r2SCAN run on Mn2Sn (P31m, no. 157) finished: magnetic moment = 0.00 μB/atom [measured: Mn2Sn (P63/mmc): saturation moment per atom 0.9 μB]
r²SCAN, of the electrons alone, at long wavelengths run on beta-B2O3 (Cmc21, no. 36) finished: optical anisotropy Δn = 0.030, refraction index = 1.700 [measured: B2O3 (amorphous): refractive index 1.459; B2O3 (hexagonal, P3121): size of the birefringence 0.033]
r2SCAN run on ordered W0.5Mo0.5O3 (02-21) surface (R3, no. 146) finished: γ_surf = 0.68 J m-2
isotropic Eliashberg theory in r²SCAN run on LiLaMg2 (F-43m, no. 216) finished: r2SCAN superconducting transition temperature from isotropic Eliashberg theory = 0.0 K
r2SCAN run on Ir6Pb2Bi3S2 (R-3m, no. 166) finished: magnetic moment = 0.00 μB/atom
r2SCAN run on Bi2Ir2O7 (Fd-3m, no. 227) finished: magnetic moment = 0.00 μB/atom
r2SCAN run on kesterite-type Cu2ZnSiSe4 finished: ion-clamped dielectric constant (r²SCAN) = 8.36
r2SCAN run on Y2Al2C3 (R-3m) finished: density ρ = 4.55 g/cm^3, E_hull (compound itself excluded from the hull) = -10 meV per atom, energy of cohesion = 5.95 eV/atom
HSE06 run on CsScO2 (Pbca, no. 61) finished: calculated energy gap = 5.50 eV
r2SCAN run on NaInSn (P63mc, no. 186) finished: density ρ = 5.29 g/cm^3, energy of cohesion = 2.53 eV/atom, total DOS at the Fermi energy = 0.07 per eV per atom
r²SCAN+rVV10 run on ClO3F (R3m) finished: atomic volume = 15.7 Å³ per atom
HSE06 run on Li3YSb2 (P-3m1, no. 164) finished: calculated smallest valence-to-conduction band separation at the same k-point = 1.36 eV, calculated electronic band gap E_g with SOC included = 0.00 eV
r2SCAN run on Sc3Os4In (411) surface (Im-3m, no. 229) finished: γ_surf = 1.54 J m-2
r2SCAN run on CaNb2O6 (Pnma), (101) surface finished: γ_surf = 0.96 J m-2
r2SCAN run on Si20C3 (Pm-3n, no. 223) finished: elastic shear modulus = 61 GPa, Young's modulus = 151 GPa
r²SCAN+rVV10 run on Sr3SnS4 (R3m, no. 160) finished: elastic shear modulus = 26 GPa, Young's modulus = 65 GPa